{"compound": "tetragonal niobium arsenide", "space_group": "I41md", "system": "under biaxial strain of -1.2% in the (100) plane", "method": "DFT-HSE06", "E_strain [meV atom⁻¹]": 4.867, "direction-averaged in-plane stress σip (positive for tension) [GPa]": -3.323}
{"compound": "triclinic H3F2", "space_group": "P1", "system": "pressurized to 6 GPa", "method": "HSE06+D3(BJ)", "remark": "doubtful: the cell may not be fully relaxed; without LO-TO splitting", "highest Γ-point phonon frequency [cm-1]": 4481}
{"compound": "tetragonal TiVGe (titanium vanadium germanide)", "space_group": "P4/nmm", "system": "under +2.4% shear between [001] and [110]", "method": "SG4", "density of electronic states g(E) within roughly 0.2 eV on either side of the Fermi level [states/eV per atom]": 0.544, "E_strain [meV atom⁻¹]": 2.450, "tangential stress [GPa]": 2.216}
{"compound": "monoclinic MoW2S5Te", "space_group": "Cm", "method": "r2SCAN+D3(BJ)", "reciprocal of the direction-averaged inverse hole effective mass [m_e]": 0.837}
{"compound": "hexagonal intermetallic CdYZn4", "space_group": "P6/mmm", "method": "DFT-PBEsol", "density of electronic states g(E) within roughly 0.2 eV on either side of the Fermi level [states/eV per atom]": 0.455, "Drude plasma energy ħω_p averaged over directions [eV]": 5.692, "ab-plane unscreened plasma frequency [eV]": 5.371, "c-axis unscreened plasma energy [eV]": 6.285, "ρ × λ (directional average) [10⁻¹⁶ Ω m²]": 10.99, "ρ0λ within the basal plane [10⁻¹⁶ Ω m²]": 12.32}
{"compound": "orthorhombic In3Zn3Ag3Ti2Zr", "space_group": "Cmm2", "method": "DFT-r2SCAN", "longitudinal acoustic velocity (polycrystalline average) [km/s]": 4.374, "S-wave velocity of the polycrystalline material [km/s]": 2.248, "Debye temperature (elastic) [K]": 286.9}
{"compound": "NbPt2Cu", "space_group": "Pmmm", "system": "on the lattice of WPt2Cu", "method": "SCAN", "calculated electronic band gap [eV]": 0.00}
{"compound": "rhombohedral Cd3GeI8", "space_group": "R-3m", "system": "under biaxial strain of +1% in the (0001) plane", "method": "rVV10", "E_strain [meV atom⁻¹]": 1.033, "direction-averaged in-plane stress σip (positive for tension) [GPa]": 0.444}